orthorhombic Hg₂Zn₃S₄Se(010) slab in #44, 4.0 Å film
functional: r²SCAN+D4
remark: doubtful: it includes the strain energy of another functional's geometry
surface energy: 0.39 J/m²

orthorhombic ordered PdGe₀.₅Si₀.₅(100) slab in #31, 3.5 Å film
functional: PET-OMAD-S (machine-learned potential)
surface energy: 1.29 J/m²

trigonal In₂GaSbAs₂(11-20) slab in #156, 4.3 Å film
functional: DFT-PBEsol
surface energy: 0.38 J/m²

YSc2In3N6 in C2/m, (100) surface, 20.9 Å film
functional: DFT (r2SCAN)
surface energy: 1.26 J/m²

orthorhombic platinum silicide(010) slab in #62, 5.4 Å film
functional: DFT (r2SCAN)
surface energy: 1.57 J/m²

theta-alumina(001) slab, 5.5 Å film
functional: PBEsol+D3
remark: doubtful: it includes the strain energy of another functional's geometry
surface energy: 1.73 J/m²
lab value: Al2O3 (phase not stated): mean surface energy = 0.905 J/m² (polycrystal)

Ti2NbN3 in I4/mmm, (001) surface, 6.4 Å film
functional: PET-OMat-S (machine-learned potential)
surface energy: 1.15 J/m²

TaWMo2 in Fm-3m, (110) surface, 6.7 Å film
functional: PET-OMat-S (machine-learned potential)
surface energy: 2.91 J/m²

rhombohedral ordered Zn₀.₅Hg₀.₅Te(11-20) slab in #160, 11.3 Å film
functional: Stillinger-Weber (force field)
surface energy: 0.54 J/m²

SnGeO4 in Pmn21, (100) surface, 7.7 Å film
functional: rigid-ion Morse (force field)
surface energy: 2.36 J/m²

trigonal InAuNiSn(11-20) slab in #156, 8.3 Å film
functional: DFT-PBEsol
surface energy: 1.07 J/m²

HfGeO4 in Cmmm, (100) surface, 9.7 Å film
functional: DFT-PBEsol
surface energy: 1.07 J/m²

trigonal SrMg₂N₂(11-20) slab in #164, 3.6 Å film
functional: PBE+D3(BJ)
remark: doubtful: it includes the strain energy of another functional's geometry
surface energy: 1.65 J/m²

orthorhombic Ga₂AlAs₃(010) slab in #44, 12.2 Å film
functional: PBEsol+D3(BJ)
remark: doubtful: it includes the strain energy of another functional's geometry
surface energy: 0.92 J/m²

dhcp gold(0001) slab, 12.0 Å film
functional: RPBE
remark: doubtful: it includes the strain energy of another functional's geometry
surface energy: 0.36 J/m²
lab value: Au (Fm-3m): mean surface energy = 1.35 J/m² (solid-vapor)

chalcopyrite copper gallium sulfide(110) slab in #122, 9.4 Å film
functional: DFT-PBE
remark: doubtful: it includes the strain energy of another functional's geometry
surface energy: 0.42 J/m²

Ta2O5 in Cmmm, (010) surface, 6.5 Å film
functional: DFT-PBE
remark: doubtful: it includes the strain energy of another functional's geometry
surface energy: 0.67 J/m²

hexagonal tungsten disilicide(0001) slab in #180, 8.8 Å film
functional: PET-MAD-S 1.6 (machine-learned potential)
surface energy: 1.86 J/m²

cubic CuAu₃(111) slab in #221, 9.2 Å film
functional: EAM (force field)
surface energy: 1.26 J/m²

monoclinic Pt₃NiSi₄(010) slab in #11, 3.5 Å film
functional: r²SCAN+rVV10
remark: doubtful: it includes the strain energy of another functional's geometry
surface energy: 1.55 J/m²

rhombohedral nickel subsulfide(0001) slab, 14.0 Å film
functional: PET-OMat-S (machine-learned potential)
surface energy: 1.14 J/m²

ZrTiO4 in I-4m2, (100) surface, 7.8 Å film
functional: DFT (r2SCAN)
remark: doubtful: it includes the strain energy of another functional's geometry
surface energy: 0.79 J/m²

monoclinic ordered MgS₀.₅Te₀.₅(010) slab in #8, 10.8 Å film
functional: PW91
remark: doubtful: it includes the strain energy of another functional's geometry
surface energy: 0.37 J/m²

trigonal lutetium fluoride (LuF₃) in #164, (11-20) slab, 7.7 Å film
functional: PET-OMat-S (machine-learned potential)
surface energy: 0.43 J/m²

alpha-cristobalite SiO2 in P41212, (001) surface, 8.9 Å film
functional: Vashishta (force field)
surface energy: 0.32 J/m²
lab value: SiO2 (phase not stated): mean surface energy = 0.307 J/m² (silica)

MnP-type platinum monogermanide(010) slab, 3.7 Å film
functional: PET-OMat-S (machine-learned potential)
surface energy: 0.61 J/m²

trigonal tin dioxide (SnO₂) in #152, (0001) slab, 10.4 Å film
functional: DFT-PBE
surface energy: 0.46 J/m²

D022 VPt₃(100) slab in #139, 3.8 Å film
functional: DFT-PBE
surface energy: 2.31 J/m²

hexagonal W₂CSi(11-20) slab in #187, 10.4 Å film
functional: DFT (r2SCAN)
surface energy: 2.70 J/m²

orthorhombic HfSnS₄(110) slab in #74, 10.3 Å film
functional: DFT-PBEsol
surface energy: 0.42 J/m²

PtNiGe2 in Pmc21, (010) surface, 12.1 Å film
functional: DFT-PBEsol
remark: doubtful: it includes the strain energy of another functional's geometry
surface energy: 1.88 J/m²

trigonal ordered ZnS₀.₅Se₀.₅(11-20) slab in #156, 3.9 Å film
functional: RPBE
remark: doubtful: it includes the strain energy of another functional's geometry
surface energy: 0.14 J/m²